DFT results

Task: estimate the AM05 result for monoclinic Au8 Ba1 Ca1 Sr2 in No. 12 (remark: doubtful: it includes the strain energy of another functional's geometry).
Answer: formation energy -0.62 eV/atom

Task: estimate the RPA@r²SCAN result for rocksalt lanthanum mononitride in No. 225.
Answer: formation energy -1.37 eV/atom
As measured, it has a formation enthalpy of -72 kcal/mol (NaCl type).

Task: estimate the DFT (LDA) result for orthorhombic Au3 Cu1 in No. 25 (remark: doubtful: it includes the strain energy of another functional's geometry).
Answer: formation energy 0.05 eV/atom
In the lab, Au3 Cu1 (phase not stated) shows a formation enthalpy of -16.1 kJ/mol (298 K).

Q: What does DFT (r2SCAN) give for rhombohedral As1 Be3 H3 Sb2 Sr3 in No. 146?
A: The formation energy is -0.77 eV/atom.

Q: What does DFT (LDA) give for RbZnBiF6 in P312 (remark: doubtful: it includes the strain energy of another functional's geometry)?
A: The formation energy is -2.60 eV/atom.

Q: What does DFT-PBEsol give for hexagonal Mg1 Ti5 in No. 187?
A: The formation energy is 0.06 eV/atom.

Q: What does DFT-PBEsol give for monoclinic Bi1 Rb2 Te4 Y1 in No. 10?
A: The formation energy is -0.99 eV/atom.

Q: What does hybrid DFT (HSE06) give for tetragonal Al1 Ni1 Pt1 Zn1 in No. 119 (remark: doubtful: it includes the strain energy of another functional's geometry)?
A: The formation energy is -0.74 eV/atom.

Q: What does mBEEF give for triclinic Al2 Au2 S3 Se1 in No. 1 (remark: doubtful: it includes the strain energy of another functional's geometry)?
A: The formation energy is -0.70 eV/atom.

Task: estimate the PET-OMat-S (machine-learned potential) result for orthorhombic Ir1 La2 Pd1 in No. 38.
Answer: formation energy -0.78 eV/atom

Task: estimate the RPA@r²SCAN result for trigonal Hf1 O1 Zr1 in No. 156.
Answer: formation energy -1.86 eV/atom

Task: estimate the hybrid DFT (HSE06) result for tetragonal Ru1 Sc4 in No. 87.
Answer: formation energy -0.38 eV/atom

Task: estimate the RPA@r²SCAN result for monoclinic Mg1 O4 in No. 10 (remark: doubtful: it includes the strain energy of another functional's geometry).
Answer: formation energy -0.81 eV/atom

Q: What does r²SCAN+D3(BJ) give for rhombohedral scandium sesquitelluride (Sc₂Te₃) in No. 148?
A: The formation energy is -1.46 eV/atom.

Q: What does MS2 give for hexagonal Al1 O2 Pd1 in No. 194 (remark: doubtful: it includes the strain energy of another functional's geometry)?
A: The formation energy is -2.06 eV/atom.

Task: estimate the WC result for TlNbO4 in P2/c (remark: doubtful: it includes the strain energy of another functional's geometry).
Answer: formation energy -2.03 eV/atom